{"compound": "AlAuK2I6", "space_group": "P4/mmm", "system": "under 6 GPa pressure", "method": "PBE", "(V − V0)/V0 [%]": -16.64}